{"formula": "the reaction CCCH2O* → CCCHO* + H* on Ir(100)", "xc": "rev-vdW-DF2", "remark": "not checked against measurements", "ΔE_r (each adsorbed species calculated separately) [eV]": -0.36}
{"formula": "reaction Cu(hfac)* → Cu(CF3C(O)CC(CF3)O)* + H* on Al/Cu-terminated η2-CuAl(001) (axes b < c < a)", "case": "hfac: hexafluoroacetylacetonate", "xc": "r2SCAN+rVV10//rev-vdW-DF2", "remark": "this method puts whole depositions too far uphill", "ΔE_r (each adsorbed species calculated separately) [eV]": 1.26}